Computed values

At the r2SCAN meta-GGA level, AlCu<sub>3</sub>S<sub>4</sub> (space group I-42m, No. 121) shows a shear modulus G of 23 GPa and an elastic modulus of 63 GPa.